Ag<sub>2</sub>SiTe<sub>3</sub> (Imm2) by r2SCAN -> mean atomic volume 30.5 A^3/atom
Co<sub>2</sub>V<sub>3</sub>O<sub>10</sub> (P-1) by r2SCAN -> maximum on-site magnetic moment 0.61 μ_B, μ<sub>0M</sub> 0.08 T, modulus of the electron spin polarization P(E<sub>F</sub>) 95 %, ferromagnetic stabilization energy relative to the lowest competing magnetic order 63 meV per magnetic atom
LiTi<sub>2</sub>V<sub>2</sub>O<sub>6</sub> (C2/m), element: Li by r2SCAN -> average binding energy of interstitial Li 1.08 eV/atom, mean lithium intercalation potential 1.08 V, volume expansion upon Li insertion 2.4 %, energy above competing phases after full Li insertion 23 meV atom⁻¹, maximum strain on full Li insertion 2.7 %
ZrI<sub>3</sub> (P-62c) by r2SCAN+D4 -> volumetric mass density 5.17 g/cm3, energy relative to the most stable decomposition products 50 meV atom⁻¹ [experiment: ZrI3 (phase not stated): density 5.18 g/cm³]